Simulation summary

Crystal & Case & Theory & Remark & Result \\
\hline
amorphous SiO2 with 2.1 OSiMe3 and 2.1 OH per nm² & recoil ejection of Si(OH)2 from the surface, kick along the outward normal to the group Si(OH)2 as a whole, which has 2 Si-O bonds to the surface and whose Si lies 4.83 Å below the highest atom, 1.45 nm² cell at 0 K & r²SCAN molecular dynamics & not checked against measurements; may be off, as the trajectory didn't conserve energy well; a learned potential made the glass & outward kinetic energy left to the SiO(OH)2 once it has escaped (estimated after a recoil of 17.43 eV) 0.31 eV \\
Si0.5Ge0.5(100)-(2×1), with one H on each dimer atom, then modified (added O: 13.1 per nm²) & recoil ejection of SiO2(OH)2 from the surface, kick along the outward normal to the group SiO2(OH)2 as a whole with ligands that it shared with its neighbours, which has 1 O-Ge and 1 O-Si bonds to the surface and whose Si lies 1.80 Å below the highest atom, 1.22 nm² cell at 0 K & r²SCAN molecular dynamics & not checked against measurements; may be off, as the trajectory didn't conserve energy well & outward kinetic energy left to the SiO(OH)2 once it has escaped (estimated after a recoil of 12.43 eV) 0.10 eV \\